First-principles data

Task: estimate the PBEsol result for CsSc10Hf4Te24 (space group C2/m).
Answer: formation energy per atom -1.07 eV atom⁻¹